CaLaIr4Si4 (space group #123) by r²SCAN => 450 nm reflectance 40 %, 550 nm reflectance 44 %, 633 nm reflectance 47 %, 650 nm reflectance 47 %
ThGeSe (space group #139) by r²SCAN => 450 nm reflectance 39 %, 550 nm reflectance 34 %, 633 nm reflectance 31 %, 650 nm reflectance 31 %
Sr2AgSi2 (space group #12) by r²SCAN => 450 nm reflectance 38 %, 550 nm reflectance 38 %, 633 nm reflectance 38 %, 650 nm reflectance 39 %
BaZnGaAl2 (space group #107) by r²SCAN => 450 nm reflectance 56 %, 550 nm reflectance 58 %, 633 nm reflectance 55 %, 650 nm reflectance 54 %
CeIr2B2C (space group #139) by r²SCAN => 450 nm reflectance 49 %, 550 nm reflectance 52 %, 633 nm reflectance 54 %, 650 nm reflectance 54 %
CaPd2Ag (space group #123) by r²SCAN => 450 nm reflectance 44 %, 550 nm reflectance 48 %, 633 nm reflectance 52 %, 650 nm reflectance 53 %
Ca2AgSb (space group #225) by r2SCAN+rVV10 => 450 nm reflectance 46 %, 550 nm reflectance 36 %, 633 nm reflectance 39 %, 650 nm reflectance 40 %
Ag5AuSe4 (space group C2/m) by r²SCAN => 450 nm reflectance 33 %, 550 nm reflectance 30 %, 633 nm reflectance 38 %, 650 nm reflectance 39 %